DFT results

With ωB97M-V//r2SCAN+rVV10, we obtain for the reaction Hf(OtBu)4 → Hf(OtBu)3* + OtBu* (opening one of the surface's Si-N bonds; Hf(OtBu)4 = tetrakis(tert-butoxo)hafnium) on amorphous Si3N4 with F and NH surface densities of 4.3 and 4.3 nm⁻², respectively (1.16 nm² cell) (remark: not checked against measurements; its edge-sharing tetrahedra may be unusually reactive; one patch of a glass that a learned potential made; the slab has a lower form) a ΔEr for forming the adsorbed products from the non-interacting reactants of -1.21 eV.

With transition-state theory on HSE06-D3(BJ)//r2SCAN+rVV10, we obtain for the reaction [C6H5N]H* + Ru(EtCp)2 → [C6H5N]Ru(EtCp)* + EtCpH (Ru(EtCp)2 = bis(ethylcyclopentadienyl)ruthenium) at a full inhibitor layer of aniline (bound by aniline + OH* → C6H6N* + H2O; 4.6 per nm²) on m-HfO2(-111) with surface hydroxyls present as bridging OH (2.3 nm⁻²) and terminal OH (2.3 nm⁻²) (1.31 nm² cell, gas at 10 Pa) (remark: not checked against measurements; from a constrained structure, not a true saddle; the final products' energy is unknown; with estimated vibrations) a common logarithm of the net per-site reaction rate in s⁻¹ at 150 °C, competition from other reactions ignored of -120.1, a common logarithm of the net per-site reaction rate in s⁻¹ at 250 °C, competition from other reactions ignored of -97.4 and a common logarithm of the net per-site reaction rate in s⁻¹ at 350 °C, competition from other reactions ignored of -81.9.